With r2SCAN+rVV10, we obtain for Zn_6 cluster on Ru(0001) fully covered with H occupying the fcc hollow sites (most stable flat-lying geometry) a shortest intracluster Zn–Zn distance of 2.54 Å, a nearest-neighbor distance to a surface H atom of 2.03 Å, a cluster charge by Bader (QTAIM) partitioning of 1.74 e, a Hirshfeld-partitioned net spin moment on the supported cluster of 0.0 μ_B and an energy to detach the cluster from the support with its shape held frozen (positive if bound) of 6.01 eV.

With LAK on r2SCAN+rVV10 geometries, we obtain for Cd-doped γ-InSe (space group R3m), 6.25% Cd on the In sublattice, 1.1×10²¹ cm⁻³ (3D bulk layered phase, charge-neutral ordered dopants, site bonded to 3 Se and 1 In, lower half of its layer along z, undoped r2SCAN+rVV10 cell, 3m dopant site, no spin-orbit) (remark: the same calculation in HSE06 missed its lab check; another form is close in energy, and other methods may prefer it) a m<sub>opt</sub>,c of the pristine host under rigid-band hole doping to the same carrier concentration of 0.335 m_0 and a hole optical effective mass perpendicular to c from the rigid bands of the pristine host at equal carrier density of 1.39 m_0.

Calculations on S replacing O in quartz (SiO<sub>2</sub>) (P3<sub>2</sub>21) (defect charge +1, C1 point symmetry) with PBEsol at r2SCAN's lattice yield a mean separation of the defect's sulfur atom from 2 neighbouring silicon atoms of 2.167 Å.

Calculations on the etch step (*Ge)2(*GeBr)GeBr + H2O(g) + H2O(g) → (*Ge)2(*GeBr)Ge(OH) + HBr(g) + H2O(g) (H2O replacing Br, with a second H2O as the proton's relay) on Br/Ge(100)-(2×1) with Br-Ge-Ge-Br dimers (periodic slab with a lateral area of 1.28 nm²) with r2SCAN+rVV10 yield a zero-point contribution to the pre-reaction co-adsorption energy of the two molecules of 0.14 eV and a ZPVE term in ΔE<sub>r</sub> (sep. reactants → sep. products) of -0.08 eV.

With RPBE//rev-vdW-DF2, we obtain for Ni(CO)4 adsorbed on Ni/Si-terminated NiSi(111) precovered with 7.8 Ni per nm² (1.16 nm² cell) (remark: the same calculation in rev-vdW-DF2 missed its lab check on clean surfaces; an adsorbed state may be short-lived; it may split as it lands) an adsorption energy E<sub>ads</sub> (negative = bound) of -1.30 eV.

Calculations on the reaction O-Sn(OMe)3* + H2O → O-Sn(OH)(OMe)2* + MeOH (co-reactant's ligand exchange; following O-H* + Sn(OMe)4 → O-Sn(OMe)3* + MeOH; the grafted Sn is bonded to one O and one OH of the surface) on hydroxylated rutile SnO2(110), with 4.7 terminal OH and 4.7 bridging OH per nm² (periodic cell with a 1.29 nm² cross section) with HSE06-D3(BJ)//r2SCAN+rVV10 (remark: r2SCAN+rVV10 missed its lab check on barriers; a barrierless path may exist; a lower path may exist; sensitive to the slab's thickness; the starting surface has a lower form) yield an E<sub>a</sub> (from the adsorbed state) of 0.49 eV, a transition-state energy relative to the separated reactants of -0.27 eV, a reverse activation energy relative to the adsorbed products of 0.20 eV and an overall kinetic barrier (largest E<sub>later</sub> − E<sub>earlier</sub> over all pairs of states, counting desorption) of 0.81 eV.

With r2SCAN+rVV10, we obtain for the band of the rock of CH3 bonded to N (mixed with the wag of CH2 bonded to two Mo and N; 2 modes per cell) at the reacting site after the step NMe2* → MeN=CH2* + H* (earlier: NMe2 is adsorbed alone) on clean Mo(110) (lateral cell size 1.1 nm²) (remark: such values missed their lab check in r2SCAN+rVV10; the product may have lower forms) a ν̃_harm of the band's lowest-wavenumber component of 1099 cm^-1 and a max. harmonic freq. in the band of 1122 cm^-1.

Calculations on B replacing C paired with Mg replacing Si in 4H-SiC (on the quasi-cubic site of C and the quasi-cubic site of Si, net spin 1 μB at charge +2 and 2 μB at charge +1) with HISS (remark: it has rearranged away from the named sites; one charge is never the lowest (negative U); the same atoms are lower as another defect; this method missed its lab check) yield an ε(+/2+) − E<sub>v</sub> of 1.75 eV and an E<sub>c</sub> − ε(+/2+) of 1.93 eV.

Calculations on thermal ALD of MoSi<sub>2</sub> on Mo/Si-terminated tetragonal MoSi<sub>2</sub>(110) from MoCl<sub>4</sub>, then SiCl<sub>4</sub>, then H<sub>2</sub> (doses: 10 Pa for 2 s then 100 Pa for 10 s then 100 Pa for 10 s, with 5 s purges) with a mean-field microkinetic model on RPBE//rev-vdW-DF2 (worse than guessing on published processes) (remark: this model missed its lab check; self-limited growth, off the film's composition) yield a net growth per cycle (GPC) of Mo at 300 °C of 1.7 atoms/nm² and a net growth per cycle (GPC) of Si at 300 °C of 0.025 atoms/nm².

With r2SCAN+rVV10, we obtain for the reaction La* + 3 Cl* + NMe3(g) → La vacancy + LaCl3(NMe3)(g) at a top La atom (originally bonded to 8 Cl) on LaCl3(10-10) (1.96 nm² cell) (remark: not checked against measurements) a total reaction energy per atom removed of 3.45 eV.

With r2SCAN+rVV10, we obtain for a surface O atom (bonded to 3 Hf, and to Si of the adsorbate; 1.4 Å below the adsorbate-free surface's top heavy atom) beside intact adsorbed SiH3(NEt2) on hydroxylated monoclinic HfO2(-111), with 2.3 terminal OH and 2.3 bridging OH per nm² (coverage 0.76 per nm²) a smallest bonded O–Hf distance of 2.16 Å, a longest O–Hf bond length of 2.24 Å and an O–Si bond length to the adsorbate of 1.80 Å.

Calculations on an ordered monolayer of the amine C8H19N (R-NH2 → RNH2*, R = octyl) on clean (110) facet of NiAl (4.33 molecules per square nanometre, with 1 in the computational cell) with r2SCAN+rVV10 on rev-vdW-DF2 geometries (remark: this kind of calculation missed its lab check; such changes were mostly too negative) yield a ΔWF upon coating of -3.07 eV.

Calculations on diffusion of the O vacancy along the Σ5 (310)[001] symmetric tilt grain boundary in rock-salt MgO (in the 0 charge state) with r²SCAN (remark: this method missed its lab check; not relaxed in its magnetic state) yield a defect segregation energy with respect to bulk MgO (negative = bound) of -0.67 eV.

Calculations on an unsupported (100) film with a thickness of 0.75 nm, made of OsAl (Pm-3m) (conduction along [010] at 300 K, 5 layers of atoms, each face ending in aluminum) with r²SCAN (remark: not checked against measurements) yield a conductance per unit width in the ballistic limit of 5.61 G₀/nm, a G<sub>ballistic</sub>/A of 0.580 ×10¹⁵ S/m², a ballistic conductance per unit area relative to bulk of 0.461 and a bulk-normalized conductivity (CRTA, same τ as bulk) of 0.405.

With PBEsol on rescaled r2SCAN geometries, we obtain for a freestanding NW (wire axis ∥ [001], D = 0.84 nm) of ZrSi<sub>2</sub> (Cmcm) (12-atom Zr<sub>4</sub>Si<sub>8</sub> repeat unit) a density of states at the Fermi level of 0.818 states/(eV atom).

With ωB97X-D3(BJ), we obtain for the TS of the protolysis SiF<sub>4</sub>(g) + PH<sub>3</sub>(g) → PH<sub>2</sub>SiF<sub>3</sub>(g) + HF(g) (on the singlet potential energy surface) a r_Si–F (breaking bond) of 1.96 Å, a bond order (Mayer) of the Si–F bond undergoing cleavage of 0.56, a r_H–P (breaking bond) of 1.59 Å, a bond order (Mayer) of the H–P bond undergoing cleavage of 0.62, a Si-P distance (forming bond) of 2.29 Å and a forming-bond Si-P Mayer BO of 0.88.